Calculated properties

PBEsol ΔSCF on r²SCAN+rVV10 geometries run on amorphous SiO2 with 4.1 OH per nm², surface O atom (bonded to Si, and to C of the adsorbate; 2.2 Å below the adsorbate-free surface's top heavy atom) beside reacted MeCHO (inserted into a surface Si-O bond), coverage 0.69 per nm² (remark: its lab check passed, but had no case like this; one small patch, and a learned potential made the glass; the surface is metastable, as it has a lower form; other products may be lower) finished: O 1s core-electron binding energy (CEBE) from the adsorbate-free substrate's vacuum level on a scale anchored to one measured line = 538.18 eV, E_B(O 1s) − E_B(substrate O 1s) = 0.02 eV
HSE06 ΔSCF on r²SCAN+rVV10 geometries run on hydroxylated (-111) surface of monoclinic HfO2 with 2.3 terminal and 2.3 bridging OH groups per nm², surface O atom (bonded to 3 Hf, and to Hf of the adsorbate; 1.5 Å below the adsorbate-free surface's top heavy atom) beside the adsorbed product of the step O-H* + O-Hf(C5H5)(NMe2)2* → (O)2Hf(C5H5)(NMe2)* + HNMe2 (earlier: HfCp(NMe2)3 binds at O-H and loses NMe2 as HNMe2), adsorbed at an areal density of 0.76/nm² (remark: its lab check passed, but had no case like this; the product may have lower forms) finished: O 1s core-electron binding energy (CEBE) from the adsorbate-free substrate's vacuum level on a scale anchored to one measured line = 534.67 eV, E_B(O 1s) − E_B(substrate O 1s) = -0.53 eV
HSE06 ΔSCF on r²SCAN+rVV10 geometries run on non-crystalline Al2O3 carrying 7.2 OH per nm² of surface, surface O atom (bonded to H and 2 Al; donating an H bond to O; 2.5 Å below the adsorbate-free surface's top heavy atom) beside intact adsorbed HfF4, adsorbed at an areal density of 0.90/nm² (remark: its lab check passed, but had no case like this; one small patch, and a learned potential made the glass; the surface is metastable, as it has a lower form; a bond of the surface opens) finished: O 1s core-electron binding energy (CEBE) from the adsorbate-free substrate's vacuum level on a scale anchored to one measured line = 538.09 eV, E_B(O 1s) − E_B(substrate O 1s) = 2.10 eV